We ran r²SCAN on Er2Ni3B6 (space group Cmmm, #65) and found that its elastic tensor component C11 is 372 GPa, its elastic tensor component C12 is 121 GPa, its elastic tensor component C13 is 113 GPa, its elastic tensor component C22 is 431 GPa, its elastic tensor component C23 is 93.2 GPa and its elastic tensor component C33 is 368 GPa. We ran r2SCAN+U on PuSb4O12 (space group Im-3, #204) and found that its Pu local moment is 3.83 Bohr magnetons.